ωB97M-V//r²SCAN+rVV10 gives CO2 on the Si0.5Ge0.5(100) surface bearing OH on Si and H on Ge of every dimer in the alternate-side configuration (adsorbed without dissociation, 0.82/nm²) (remark: not checked against measurements; one random arrangement of the alloy; at best metastable, as a reacted form is lower in r2SCAN+rVV10) an adsorption energy, defined as E(adsorbate/surface) − E(surface) − E(free adsorbate) of -0.35 eV.